First-principles data

Task: estimate the HSE06 ΔSCF on r2SCAN+rVV10 geometries result for a surface Zr atom (bonded to 6 O, and to N of the adsorbate; 1.1 Å below the adsorbate-free surface's top heavy atom) beside intact adsorbed aniline on pristine monoclinic ZrO2(-111) (at a coverage of 0.75/nm²) (remark: its lab check passed, but had no case like this; less sure for a transition metal in a compound).
Answer: ΔBE(Zr 3d5/2) vs. the substrate peak 0.10 eV